Calculated properties

- Sb2Te3 (antimony(III) telluride) (P-3m1): r²SCAN+rVV10 and r²SCAN wavenumber of the most intense infrared band 73 1/cm, highest infrared intensity among the vibrational modes 3515 km/mol, total integrated IR intensity 3691 km/mol, highest polar LO phonon frequency 168 1/cm
- Ag2Al2TeS3 (C2): r²SCAN wavenumber of the most intense infrared band 431 1/cm, highest infrared intensity among the vibrational modes 779 km/mol, total integrated IR intensity 2857 km/mol, highest polar LO phonon frequency 475 1/cm
- V2MoSe4S2 (P3m1): r²SCAN+U+rVV10 and PBEsol+U wavenumber of the most intense infrared band 357 1/cm, highest infrared intensity among the vibrational modes 45.8 km/mol, total integrated IR intensity 55.2 km/mol, highest polar LO phonon frequency 454 1/cm
- Ba5Te4Se (Immm): r²SCAN+rVV10 and r²SCAN wavenumber of the most intense infrared band 100 1/cm, highest infrared intensity among the vibrational modes 454 km/mol, total integrated IR intensity 1512 km/mol, highest polar LO phonon frequency 150 1/cm
- Sc4C3 (I-43d): r²SCAN wavenumber of the most intense infrared band 324 1/cm, highest infrared intensity among the vibrational modes 6053 km/mol, total integrated IR intensity 17959 km/mol, highest polar LO phonon frequency 660 1/cm
- Sr2Cu(SeO3)2Cl2 (P2_1/c): r²SCAN and HSE06 wavenumber of the most intense infrared band 651 1/cm, highest infrared intensity among the vibrational modes 1538 km/mol, total integrated IR intensity 5447 km/mol, highest polar LO phonon frequency 865 1/cm
- A-site-ordered perovskite LuCu3Fe4O12: r²SCAN+U and HSE06 wavenumber of the most intense infrared band 504 1/cm, highest infrared intensity among the vibrational modes 11721 km/mol, total integrated IR intensity 19387 km/mol, highest polar LO phonon frequency 660 1/cm
- LiTcO4·3H2O (P6_3mc): r²SCAN+rVV10 and r²SCAN wavenumber of the most intense infrared band 3614 1/cm, highest infrared intensity among the vibrational modes 4799 km/mol, total integrated IR intensity 10616 km/mol, highest polar LO phonon frequency 3659 1/cm
- Ba3WO5Cl2 (Cmcm): r²SCAN wavenumber of the most intense infrared band 564 1/cm, highest infrared intensity among the vibrational modes 1219 km/mol, total integrated IR intensity 6371 km/mol, highest polar LO phonon frequency 943 1/cm
- MoTe2 (molybdenum ditelluride) (P-6m2): r²SCAN+rVV10 and r²SCAN wavenumber of the most intense infrared band 238 1/cm, highest infrared intensity among the vibrational modes 225 km/mol, total integrated IR intensity 291 km/mol, highest polar LO phonon frequency 294 1/cm
- Ca2LaTaN4 (Pmn21): r²SCAN wavenumber of the most intense infrared band 587 1/cm, highest infrared intensity among the vibrational modes 2395 km/mol, total integrated IR intensity 9168 km/mol, highest polar LO phonon frequency 799 1/cm
- Ca2AgCuF8 (P-1): r²SCAN and HSE06 wavenumber of the most intense infrared band 250 1/cm, highest infrared intensity among the vibrational modes 562 km/mol, total integrated IR intensity 2899 km/mol, highest polar LO phonon frequency 550 1/cm
- Ga2AlVO6 (C2/c): r²SCAN+U and HSE06 wavenumber of the most intense infrared band 631 1/cm, highest infrared intensity among the vibrational modes 1100 km/mol, total integrated IR intensity 7350 km/mol, highest polar LO phonon frequency 827 1/cm
- Ba4SbAsO (I4mm): r²SCAN+rVV10 and r²SCAN wavenumber of the most intense infrared band 239 1/cm, highest infrared intensity among the vibrational modes 1320 km/mol, total integrated IR intensity 3226 km/mol, highest polar LO phonon frequency 288 1/cm
- Ca4Bi2O9 (P-3c1): r²SCAN wavenumber of the most intense infrared band 417 1/cm, highest infrared intensity among the vibrational modes 1970 km/mol, total integrated IR intensity 9641 km/mol, highest polar LO phonon frequency 611 1/cm
- ZnFeAlO4 (Imma): r²SCAN+U and HSE06 wavenumber of the most intense infrared band 350 1/cm, highest infrared intensity among the vibrational modes 1117 km/mol, total integrated IR intensity 5188 km/mol, highest polar LO phonon frequency 738 1/cm
- Ba3CaRhO6 (R-3c): PBEsol+U wavenumber of the most intense infrared band 441 1/cm, highest infrared intensity among the vibrational modes 1739 km/mol, total integrated IR intensity 8062 km/mol, highest polar LO phonon frequency 559 1/cm
- scheelite-type barium tungstate (I4_1/a): r²SCAN wavenumber of the most intense infrared band 811 1/cm, highest infrared intensity among the vibrational modes 1920 km/mol, total integrated IR intensity 3492 km/mol, highest polar LO phonon frequency 901 1/cm
- BaSrZnO3 (Cmcm): r²SCAN wavenumber of the most intense infrared band 251 1/cm, highest infrared intensity among the vibrational modes 1202 km/mol, total integrated IR intensity 3324 km/mol, highest polar LO phonon frequency 536 1/cm
- Zn3V2O8 (zinc orthovanadate) (Cmce): r²SCAN wavenumber of the most intense infrared band 805 1/cm, highest infrared intensity among the vibrational modes 2313 km/mol, total integrated IR intensity 10831 km/mol, highest polar LO phonon frequency 929 1/cm
- CuCoP2O7 (P1): r²SCAN+U and HSE06 wavenumber of the most intense infrared band 1072 1/cm, highest infrared intensity among the vibrational modes 1585 km/mol, total integrated IR intensity 9098 km/mol, highest polar LO phonon frequency 1237 1/cm
- AgNi2GaF8 (Cmmm): r²SCAN+U and HSE06 wavenumber of the most intense infrared band 515 1/cm, highest infrared intensity among the vibrational modes 484 km/mol, total integrated IR intensity 2740 km/mol, highest polar LO phonon frequency 598 1/cm
- Rb2CdCl4 (I4/mmm): r²SCAN+rVV10 and r²SCAN wavenumber of the most intense infrared band 272 1/cm, highest infrared intensity among the vibrational modes 227 km/mol, total integrated IR intensity 807 km/mol, highest polar LO phonon frequency 293 1/cm
- Gd3SbO7 (Cmcm): r²SCAN and HSE06 wavenumber of the most intense infrared band 262 1/cm, highest infrared intensity among the vibrational modes 1256 km/mol, total integrated IR intensity 9052 km/mol, highest polar LO phonon frequency 741 1/cm